Crystal, Symmetry, Functional, Formation energy [eV/atom], observed
Ca2Au3Ga4, No. 64, r2SCAN, -0.54, -
Sr2Au15Sb2, No. 166, r2SCAN, -0.28, -
Na2Tl, No. 20, r2SCAN, -0.14, -
Rb3Y3PuS8, No. 166, r2SCAN+rVV10, -2.10, -
La3Sb2S, Immm, r2SCAN+rVV10, -1.80, -
La3Mg4Si4, No. 71, r2SCAN, -0.53, -
Rh6IrPd, No. 123, r2SCAN, 0.02, -
TlY2CuSe4, No. 63, r2SCAN+rVV10, -1.53, -
Ba3SrGa3, No. 194, r2SCAN, -0.42, -
BaBeNpN3, No. 2, r2SCAN, -1.26, -
Cs2Li2SiSe4, No. 2, r2SCAN+rVV10, -1.27, -
Ba3PdAu3, No. 44, r2SCAN, -0.75, -
Ta3VMn2, P4/mmm, r2SCAN, -0.09, -
CrFeSb, No. 216, r2SCAN, 0.08, -
NbCoB, No. 189, r2SCAN, -0.56, -
Rb2PbMgF6, No. 225, r2SCAN, -3.10, -
Li2MnCl6, P21/c, r2SCAN+U, -1.44, -
LaNi4Cu, No. 187, r2SCAN, -0.22, "LaNi4Cu (P6/mmm): formation enthalpy -34.2 kcal/mol (298 K, aluminum solution calorimetry)"
CaLaY4, C2/m, r2SCAN, 0.05, -
Cu4ZrS4, No. 121, r2SCAN, -0.70, -
Sc4Rh3Au, Pmmm, r2SCAN, -0.98, -
Pb3Te2S, No. 71, r2SCAN+rVV10, -0.51, -
Sr8PdAg2, No. 12, r2SCAN, -0.21, -
RbScSn2F8, P-1, r2SCAN, -3.12, -